We ran RPBE//r2SCAN+rVV10 on the reaction SiH2(NEt2)2 → C8H21N2Si* + H* (by C-H scission; SiH2(NEt2)2 = bis(diethylamino)silane) on clean Ru(0001) surface (1.57 nm² cell) (remark: not checked against measurements; other bonds change too) and found that its energy change of reaction from isolated reactants to adsorbed products is -1.06 eV.
When the H-transfer step from adsorbed CH3CH2OH to the Rh(111) surface, CH3CH2OH* → CH2CH2OH* + H* is calculated with optB88-vdW//rev-vdW-DF2 (remark: not checked against measurements), the reaction energy relative to isolated adsorbed species, without coadsorbate interactions is 0.05 eV.
When the reaction Al-O + HF → Al-F + H-O of one molecule with one Al-O bond in amorphous Al2O3 (at one 1.79 Å bond picked as typical, with the attacked Al bonded to 4 O, and the leaving O to 3 Al at angles of 125° and 134° to the bond) is calculated with r2SCAN on r2SCAN+rVV10 geometries (remark: the same calculation in r2SCAN+rVV10 missed its lab check on reaction energies; a learned potential made the glass; other bonds change too; the search is unsure in glasses with a metal; the molecule falls apart with no barrier; the attacked bond doesn't fully break), the energy change on reaction, starting from the free gas and the gas-free glass (negative when favoured) is -0.83 eV.
We ran rev-vdW-DF2 on CH3CH* + O* → CH3C* + OH* on Mo(111) (remark: not checked against measurements) and found that its reaction energy relative to isolated adsorbed species, without coadsorbate interactions is 0.00 eV.
We ran r2SCAN+rVV10//rev-vdW-DF2 on SiHOC(CH3)(CHC(CH3)(O))* → SiH* + acac* on Ir(211) (acac: acetylacetonate) (remark: not checked against measurements) and found that its reaction energy relative to isolated adsorbed species, without coadsorbate interactions is -0.69 eV.
We ran r2SCAN+rVV10 on the reaction [C2H3O2]* + Ru(tmm)(CO)3 → [C2H3O2]Ru(tmm)(CO)2* + CO (Ru(tmm)(CO)3 = tricarbonyl(trimethylenemethane)ruthenium) at a full inhibitor layer of acetic acid (bound by AcOH → C2H3O2* + ½ H2; 7.4 per nm²) on bare W(110) (1.48 nm² cell) (remark: not checked against measurements) and found that its energy change of reaction from isolated reactants to adsorbed products is 0.74 eV and its reaction energy from the separated reactants to the separated products is 0.87 eV.
When the reaction CH2OH* → HCHO* + H* on Ni/Si-terminated NiSi(010) (axes b < a < c) is calculated with r2SCAN+rVV10//rev-vdW-DF2 (remark: not checked against measurements), the reaction energy relative to isolated adsorbed species, without coadsorbate interactions is -0.96 eV.
We ran r2SCAN+rVV10//rev-vdW-DF2 on decomposition of adsorbed CH3C to adsorbed CH3 and adsorbed atomic carbon on Al/Co-terminated CoAl(110) (remark: not checked against measurements; the slab's lower magnetic state isn't used) and found that its reaction energy relative to isolated adsorbed species, without coadsorbate interactions is 0.48 eV.
When the reaction N-H* + SiMe3(NHSiMe3) → N-SiMe3* + SiMe3(NH2) (SiMe3(NHSiMe3) = hexamethyldisilazane) on amorphous Si3N4 with 4.3 NH2 and 4.3 NH per nm² (1.16 nm² cell) is calculated with ωB97M-V//r2SCAN+rVV10 with a CCSD(T) cluster correction (remark: not checked against measurements; its edge-sharing tetrahedra may be unusually reactive; one patch of a glass that a learned potential made; the slab has a lower form), the energy change of reaction from isolated reactants to adsorbed products is -1.09 eV, the reaction energy from the separated reactants to the separated products is -0.24 eV and the desorption energy E_des of the gas-phase product is 0.85 eV.
When the Ta(CH3)3Cl2* + AlH2* → Ta(CH3)3Cl* + AlH2Cl* step on the (110) surface of Al3Ta with Al termination is calculated with r2SCAN+rVV10//rev-vdW-DF2 (remark: this method puts whole depositions too far uphill; an adsorbed state has a lower form, perhaps behind a barrier), the reaction energy relative to isolated adsorbed species, without coadsorbate interactions is -2.50 eV.
When the reaction SiHBr3* → SiHBr2* + Br* on Si-terminated Mo3Si(110) is calculated with r2SCAN+rVV10//rev-vdW-DF2 (remark: not checked against measurements), the reaction energy relative to isolated adsorbed species, without coadsorbate interactions is -1.24 eV.
When the reaction O-H* + MoOF4 → O-MoOF3* + HF on amorphous Ta2O5 with 4.7×10¹⁴ OH/cm² (1.27 nm² cell) is calculated with optB88-vdW//r2SCAN+rVV10 (remark: not checked against measurements; one patch of a glass that a learned potential made; the slab has a lower form), the energy change of reaction from isolated reactants to adsorbed products is -1.82 eV, the reaction energy from the separated reactants to the separated products is -1.11 eV and the desorption energy E_des of the gas-phase product is 0.71 eV.
When the dissociation of adsorbed Cu(CH3N(CH3)CH2CH(CH2)O) into adsorbed Cu and adsorbed CH3N(CH3)CH2CH(CH2)O on Al-terminated θ-CuAl2(001) is calculated with r2SCAN+rVV10//rev-vdW-DF2 (remark: this method puts whole depositions too far uphill; the surface itself rearranges), the reaction energy relative to isolated adsorbed species, without coadsorbate interactions is -0.15 eV.
When CH3OH* + Cl* → CH3O* + HCl* on Ni(111) is calculated with optB88-vdW//rev-vdW-DF2 (remark: not checked against measurements), the reaction energy relative to isolated adsorbed species, without coadsorbate interactions is 1.06 eV.
When the reaction Ru(tmm)(CO)3 → Ru(tmm)(CO)2* + CO (Ru(tmm)(CO)3 = tricarbonyl(trimethylenemethane)ruthenium) on dried a-SiO2 with strained, exposed Si sites and 1.4 free OH/nm² (1.45 nm² cell) is calculated with optB88-vdW//r2SCAN+rVV10 (remark: not checked against measurements; one patch of a glass that a learned potential made; the slab has a lower form), the energy change of reaction from isolated reactants to adsorbed products is 0.57 eV, the reaction energy from the separated reactants to the separated products is 0.78 eV and the desorption energy E_des of the gas-phase product is 0.21 eV.
We ran rev-vdW-DF2//r2SCAN+rVV10 on the ligand transfer F* + TiCl4 → Cl* + TiFCl3, which hands Cl to a top Ga atom (originally bonded to 5 F) on GaF3(01-12) at its fivefold site (2.01 nm² cell) (remark: not checked against measurements; the ligand ends on another atom) and found that its reaction energy from the separated reactants to the separated products is -0.44 eV and its desorption energy of the product molecule is 0.26 eV.